Ti3Mn4Os2Si3 [Imm2]
functional: DFT-PBE
magnetic moment per atom: 0.32 μB per atom

cubic Ti3PdO [Pm-3m]
functional: DFT-PBE
atomic volume: 13.8 A^3/atom

triclinic Na2C2O4(CO3) [P-1]
functional: DFT-r2SCAN
magnetic moment per atom: 0.00 μB per atom

triclinic C4H2S4 [P1]
functional: HSE06+D3
magnetic moment per atom: 0.00 μB per atom